## rhombohedral Pb3S4SeSn2 [R3m, no. 160], (11-20) surface, thickness t = 4.2 Å
DFT-PBE results
ionization energy: 4.67 eV

## tetragonal ordered In0.5Ga0.5Se [P4/mmm, no. 123], (110) surface, thickness t = 11.5 Å
vdW-DF-C09 results
remark: doubtful: it includes the strain energy of another functional's geometry
surface energy: 0.44 J/m²